Simulation summary

Compound, Case, Theory, Remark, Result
Be-Ge co-doped wurtzite GaN with 12.5% Be and 12.5% Ge on the cation sites, "0 GPa, one Ga36Be6Ge6N48 quasirandom supercell, lowest of the unconstrained ferroelectric switching paths found, 48 formula units", HSE06 on r2SCAN+rVV10 geometries, -, calculated band gap (at the transition state) 2.96 eV
1 Be_Ca in 16-formula-unit wurtzite CaO, unstressed P1 phase, HSE06 on r2SCAN+rVV10 geometries, not checked against measurements; the wurtzite cell's phonons weren't tested, calculated band gap 4.61 eV